First-principles data

Li4MnCo3O8 (No. 166), (0001) plane strained biaxially by -3%, remaining dimensions unchanged by PBEsol → highest spin magnetic moment among all atomic sites 2.212 μB
Li2CrMnO4 (No. 15) by r2SCAN → highest spin magnetic moment among all atomic sites 3.710 μB
Ag2NiV2F14 (No. 12) by PBE+U → highest spin magnetic moment among all atomic sites 1.850 μB
HfTi2VO8 (No. 3), under biaxial strain of -0.8% in the (010) plane by PBEsol → highest spin magnetic moment among all atomic sites 0.697 μB, strain energy 1.528 meV atom⁻¹, average in-plane normal stress (+ tensile, − compressive) -2.862 GPa